Calculated properties

* MoMg6 (space group Fm-3m): PBEsol+DMFT calculated band gap 0.00 eV
* thortveitite-type scandium pyrogermanate (space group C2/m), 12 GPa: r2SCAN50 calculated band gap 10.12 eV